Simulation summary

amorphous Al2O3-HfO2-Y2O3 (molar ratio 40.5:41.3:18.3) was studied in r2SCAN+rVV10 (remark: a learned potential made the glass), where its ε_∞ equals 3.48 and its zero-frequency dielectric constant equals 13.9.

amorphous In95Sn5 oxide was studied in r2SCAN+rVV10 (remark: a learned potential made the glass), where its ε_∞ equals 4.55 and its zero-frequency dielectric constant equals 17.3.

Within r2SCAN+rVV10, amorphous Ga2O3-In2O3-ZnO (32 mol% Ga2O3 and 32 mol% In2O3, balance ZnO) (remark: a learned potential made the glass) is found to have an ε_∞ of 4.09 and a zero-frequency dielectric constant of 14.0.

Within r2SCAN+rVV10, amorphous Si68Ca32 oxynitride with 54% N (remark: a learned potential made the glass) is found to have an ε_∞ of 3.38 and a zero-frequency dielectric constant of 9.88.

Within r2SCAN+rVV10, amorphous Hf0.5Ba0.24Si0.18Zr0.08O1.24N0.35 (remark: a learned potential made the glass) is found to have an ε_∞ of 4.10 and a zero-frequency dielectric constant of 15.7.

Within r2SCAN+rVV10, amorphous Hf0.45Mg0.39Zr0.16O1.45N0.11 (remark: a learned potential made the glass) is found to have an ε_∞ of 4.06 and a zero-frequency dielectric constant of 19.2.

amorphous GeO2-PbO (molar ratio 50:50) was studied in r2SCAN+rVV10 (remark: a learned potential made the glass), where its ε_∞ equals 3.95 and its zero-frequency dielectric constant equals 16.5.

amorphous In2O3-Ga2O3-MgO-ZnO (molar ratio 41.2:26.9:20.2:11.8) was studied in r2SCAN+rVV10 (remark: a learned potential made the glass), where its ε_∞ equals 4.05 and its zero-frequency dielectric constant equals 14.6.

amorphous Al0.6Hf0.28Si0.12O1.03N0.44 was studied in r2SCAN+rVV10 (remark: a learned potential made the glass), where its ε_∞ equals 3.79 and its zero-frequency dielectric constant equals 11.5.

amorphous Al2O3-SiO2-La2O3 (molar ratio 27.6:50.7:21.6) was studied in r2SCAN+rVV10 (remark: a learned potential made the glass), where its ε_∞ equals 3.07 and its zero-frequency dielectric constant equals 11.5.

Within r2SCAN+rVV10, amorphous Al2O3-P2O5-Na2O (molar ratio 62:25:13) (remark: a learned potential made the glass) is found to have an ε_∞ of 2.43 and a zero-frequency dielectric constant of 6.25.

Within r2SCAN+rVV10, amorphous HfO2-ZrO2-Ta2O5-Al2O3 (molar ratio 53.7:32:7.4:6.9) (remark: a learned potential made the glass) is found to have an ε_∞ of 4.33 and a zero-frequency dielectric constant of 19.9.